Simulation summary

Formula, Symmetry, Method, Mean distance from the Ga site to its 2 nearest neighbours [Å]
AgGaB4C4, "P2/m, no. 10", GGA-PBE, 1.998
GaB2N2Sb, "Cm, no. 8", rVV10, 2.315